DFT results

formula & symmetry & functional & result \\
\hline
Ba2Mg(PO4)2 & P21/c & r2SCAN & average atomic basin volume of barium from Bader analysis 25.0 Å^3; average atomic basin volume of magnesium from Bader analysis 4.8 Å^3; average atomic basin volume of phosphorus from Bader analysis 2.8 Å^3; average atomic basin volume of oxygen from Bader analysis 16.2 Å^3 \\
CuRuF6 & P-1 & r²SCAN+U & average atomic basin volume of copper from Bader analysis 9.0 Å^3; average atomic basin volume of ruthenium from Bader analysis 10.4 Å^3; average atomic basin volume of fluorine from Bader analysis 13.3 Å^3 \\
rutile-like manganese(II) dicyanamide & - & r2SCAN & average atomic basin volume of manganese from Bader analysis 10.1 Å^3; average atomic basin volume of carbon from Bader analysis 7.8 Å^3; average atomic basin volume of nitrogen from Bader analysis 19.6 Å^3 \\
YAu2Cd & Fm-3m & r2SCAN & average atomic basin volume of yttrium from Bader analysis 14.5 Å^3; average atomic basin volume of gold from Bader analysis 25.1 Å^3; average atomic basin volume of cadmium from Bader analysis 18.4 Å^3 \\